LaAlO3 glass, reaction La-O + CH3OH → La-OCH3 + H-O of one molecule with one La-O bond, single typical site, bond length 2.68 Å, first shell of target La: 6 O, of leaving O: 1 Al and 3 La, angles to the bond at O: 92°, 100°, 141° by rev-vdW-DF2 on r2SCAN+rVV10 geometries (remark: not checked against measurements; a learned potential made the glass; other bonds change too; the search is unsure in glasses with a metal) → E(pre-reaction complex) − E(empty glass) − E(free molecule) 2.04 eV
SiO2 (amorphous, low density), reaction Si-O + HCl → Si-Cl + H-O of one molecule with one Si-O bond, for one 1.62 Å Si–O bond chosen for its low-energy transition state, attacked Si coordinated by 4 O, leaving O by 2 Si, Si–O–Si angle 129° by r2SCAN+rVV10 (remark: not checked against measurements; the glass is a bond-switching model) → E(pre-reaction complex) − E(empty glass) − E(free molecule) -0.34 eV
InGaZnO4 glass, reaction In-O + NH3 → In-NH2 + H-O of one molecule with one In-O bond, one 2.09 Å bond, chosen for its low-lying saddle point, between the attacked In (bonded to 5 O) and the leaving O (bonded to 1 Zn and 2 In, at 93° and 132° to the bond) by r2SCAN on r2SCAN+rVV10 geometries (remark: not checked against measurements; a learned potential made the glass; other bonds change too; the search is unsure in glasses with a metal; includes a lasting rearrangement of the glass) → E(pre-reaction complex) − E(empty glass) − E(free molecule) 0.29 eV
amorphous SiC:H dielectric whose H atomic fraction is 42% (represented by Si40C44H60), reaction Si-Si + CH3OH → Si-OCH3 + H-Si of one molecule with one Si-Si bond, attack on Si bonded to 3 C and 1 Si at one representative 2.38 Å bond, displacing Si bonded to 3 C and 1 Si at 97°, 109° and 115° to the breaking bond by PBE0-D3(BJ) on r2SCAN+rVV10 geometries (remark: not checked against measurements; the glass is a bond-switching model) → E(pre-reaction complex) − E(empty glass) − E(free molecule) -0.64 eV